Computed values

[HISS] NiPd2Co (space group #123) (remark: doubtful: it relaxed to a cell whose proportions differ from the given one's by over 8%): computed energy gap = 0.0 eV
[r2SCAN] AgYO2 (space group #12): ε_s = 10
[optB86b-vdW] Ge2Si7C (space group #160): ΔE_f = 0.2 eV per atom
[TASK] Cd3CaO4 (space group #221): computed energy gap = 1.2 eV
[PBEsol] MnEuSbF (space group #59), pressurized to 4.5 GPa: largest single-site spin moment (m_max) = 6.622 μ_B
[r2SCAN] MgCa2N2 (space group #9): ε_s = 16
[LDA] SnWS3Se (space group P3m1): volume = 20 A^3/atom
[TM] IrKSe2 (space group #160): computed energy gap = 1.0 eV
[r2SCAN] GaAl2Lu2N5 (space group #166) (remark: without LO-TO splitting): highest Γ-point phonon frequency = 729 cm-1
[LDA] HgCaO2 (space group #194) (remark: without LO-TO splitting): highest Γ-point phonon frequency = 750 cm-1
[r2SCAN] NbZrSiC (space group #187): ΔE_f = -0.7 eV per atom
[r2SCAN] Sn5Si3 (space group Cm) (remark: without LO-TO splitting): highest Γ-point phonon frequency = 347 cm-1